| crystal | symmetry | case | measured | theory | remark | result |
|---|---|---|---|---|---|---|
| 15R-ZnS | R3m | +4.5% (0001) biaxial strain | unstrained ZnS (β, F-43m): band gap = 3.6 eV (0 K) | DFT-HSE06 | doubtful: a label or description may not fit the structure that was computed | theoretical energy gap 3.00 eV |
| ordered In0.75Al0.25As0.5Sb0.5 | Fmm2 | - | - | DFT-PBEsol | - | heat of formation -0.15 eV/atom |
| HfZrSnSe6 | P312 | -1% (0001) biaxial strain | - | rVV10 | - | theoretical energy gap 0.00 eV |
| BaSr2AlO | P4/mmm | - | - | DFT-PBEsol | - | C33 75.78 GPa; C44 27.52 GPa; isotropically averaged Drude plasma energy 2.810 eV; Drude plasma frequency for light polarized in the basal plane 2.947 eV; intraband plasma energy for polarisation parallel to the c axis 2.515 eV; ρ0λ averaged over transport directions 21.15 10⁻¹⁶ Ω m² |
| ScTi2Fe3 | P4/mmm | - | - | DFT-r2SCAN | - | DOS within ~0.4 eV of EF 0.715 states/eV per atom |
| Na2YBiTe4 | P2/m | - | - | DFT-r2SCAN | - | hole effective mass mh* harmonically averaged over directions 0.389 m₀; maximum zone-centre phonon frequency ω_max of the modelled cell 173.0 cm^-1 |
| In2Au2Ag | P-3m1 | - | - | mBEEF | - | DOS within ~0.2 eV of EF 0.244 states/eV per atom |
| CsCl-type KH | Pm-3m | +2.4% biaxial strain in the (001) plane, other dimensions held | unstrained KH (cubic, Fm-3m): refractive index = 1.453 (at 589 nm) | r2SCAN+D4 | - | minimum optical phonon frequency ω_min at the Γ point (imaginary modes negative) 402.5 cm^-1; average high-frequency dielectric constant 2.873; long-wavelength refractive index n∞ averaged over polarisation directions 1.695; ne − no -0.008 |
| Sc2HfAlC | P4/mmm | - | - | PET-OMat-S (machine-learned potential) | - | mean atomic volume 18.0 Å³ per atom |
| RbKAuAs | P21/m | - | - | optB86b-vdW | - | mean atomic volume 30.5 Å³ per atom |
| ordered AgInSe0.5S1.5 | Pm | - | - | MS0 | - | heat of formation -0.36 eV/atom |
| TiCu2Al | P63/mmc | - | - | DFT (LDA) | - | DOS within ~0.2 eV of EF 0.447 states/eV per atom |